DFT results

When the reaction Zn(C2H5)2(g) → ZnC2H5* + C2H5* (dissociative adsorption; ZnC2H5 goes to the N rest atom and C2H5 to the Ga adatom) at an adatom and the nearest rest atom (bare Ga and bare N) on clean GaN(000-1)-2×2 with Ga adatoms (1.05 nm² cell) is calculated with r2SCAN+rVV10, the length of the newly formed Zn-N bond in the product is 1.85 Å and the length of the newly formed C-Ga bond in the product is 1.96 Å.